InGaAlN3 [P3m1], neutral Al-on-Ga antisite, 24-atom cell
functional: DFT (r2SCAN)
mean radial shift ⟨Δr⟩ of the defect's first neighbours (negative if inward): -0.050 Å
largest host-atom relaxation distance: 0.052 Å

NiFeSr$_{2}$O$_{6}$ [Fm$\bar{3}$m, cubic], neutral iron vacancy, 40-site supercell
functional: DFT (r2SCAN)
mean radial shift ⟨Δr⟩ of the defect's first neighbours (negative if inward): 0.174 Å
largest host-atom relaxation distance: 0.174 Å

Mg$_{5}$SrP$_{4}$ [P$\bar{3}$m1, trigonal], neutral phosphorus vacancy (7-fold site), 40-site supercell
functional: DFT (r2SCAN)
mean radial shift ⟨Δr⟩ of the defect's first neighbours (negative if inward): -0.014 Å
largest host-atom relaxation distance: 0.264 Å

MoNb$_{2}$CN$_{2}$ [P3m1, trigonal], neutral molybdenum vacancy, 24-site supercell
functional: DFT (r2SCAN)
mean radial shift ⟨Δr⟩ of the defect's first neighbours (negative if inward): 0.119 Å
largest host-atom relaxation distance: 0.132 Å

CoCr$_{4}$InSe$_{8}$ [F$\bar{4}$3m, cubic], neutral cobalt antisite on the selenium site (next to 1 Co and 3 Cr), 28-site supercell
functional: DFT (PBEsol)
remark: doubtful
mean radial shift ⟨Δr⟩ of the defect's first neighbours (negative if inward): -0.083 Å
largest host-atom relaxation distance: 0.141 Å

ZnLiRbSe$_{2}$ [I$\bar{4}$m2, tetragonal], neutral zinc antisite on the lithium site, 25-site supercell
functional: DFT (r2SCAN)
mean radial shift ⟨Δr⟩ of the defect's first neighbours (negative if inward): -0.049 Å
largest host-atom relaxation distance: 0.104 Å

CdAgLaP$_{2}$ [P3m1, trigonal], neutral cadmium antisite on the lanthanum site, 45-site supercell
functional: DFT (r2SCAN)
mean radial shift ⟨Δr⟩ of the defect's first neighbours (negative if inward): 0.016 Å
largest host-atom relaxation distance: 0.120 Å

Al$_{8}$PAs$_{5}$Sb$_{2}$ [Pm, monoclinic], neutral antimony vacancy (site 2 of 2), 64-site supercell
functional: DFT (r2SCAN)
mean radial shift ⟨Δr⟩ of the defect's first neighbours (negative if inward): -0.275 Å
largest host-atom relaxation distance: 0.662 Å

MnNiSTe [R3m], neutral Te vacancy, 28-atom cell
functional: r2SCAN+rVV10
remark: doubtful
mean radial shift ⟨Δr⟩ of the defect's first neighbours (negative if inward): -0.693 Å
largest host-atom relaxation distance: 0.759 Å

Ga$_{6}$InSb$_{7}$ [P1, triclinic], neutral antimony vacancy (site 2 of 7), 28-site supercell
functional: DFT (r2SCAN)
mean radial shift ⟨Δr⟩ of the defect's first neighbours (negative if inward): -0.345 Å
largest host-atom relaxation distance: 1.225 Å

MnNi6Zn [P4/mmm], neutral Ni-on-Mn antisite, 32-atom cell
functional: DFT (r2SCAN)
mean radial shift ⟨Δr⟩ of the defect's first neighbours (negative if inward): -0.035 Å
largest host-atom relaxation distance: 0.040 Å

Ni$_{4}$ZrHf [F$\bar{4}$3m, cubic], neutral hafnium antisite on the zirconium site, 24-site supercell
functional: DFT (r2SCAN)
mean radial shift ⟨Δr⟩ of the defect's first neighbours (negative if inward): -0.007 Å
largest host-atom relaxation distance: 0.007 Å